{"compound": "vacuum-separated ZrO2 (110) slab containing 8 cation planes and constructed from the tetragonal structure (space group P42/nmc)", "system": "indexed on a 3.6 × 3.6 × 5.2 Å cell, in-plane lattice relaxed, with areas as cut, bare", "method": "one-shot HSE06 on r2SCAN+rVV10 orbitals and geometries", "remark": "not checked against measurements", "surface energy (mean of both faces) [J m-2]": 1.56, "relative energy with the bulk monoclinic (P21/c) phase set to zero [meV per cation]": 419.5, "polymorph energy of the bulk from which the slab was cut, measured from the monoclinic (P21/c) bulk [meV per cation]": 96.6}